First-principles data

At the r²SCAN ΔSCF level, the metal atom (of those within 4 Å) whose 1s level changes most at an O vacancy (charge +2) in amorphous In-Ga-Zn-O (In:Ga:Zn = 2:1:1) (remark: not checked against measurements; a learned potential made the glass; some sites aren't minima in HSE06; most sites include a lasting rearrangement of the glass) shows a scatter (1σ) of the core-level Zn 2p binding-energy shift (over 12 sites where that is Zn) of 0.28 eV.